At the r2SCAN level, ternary skutterudite Ge3Ir2S3 (R-3) shows a conduction-band Fröhlich electron–phonon coupling constant of 0.840, a polaron binding energy E_pol (electron) of 25 meV, a polaron mass for electrons of 2.3 mₑ, a hole polaron coupling constant (Froehlich alpha) of 0.234, a stabilisation energy of the hole polaron of 6.8 meV and an effective mass of the hole polaron of 0.21 mₑ.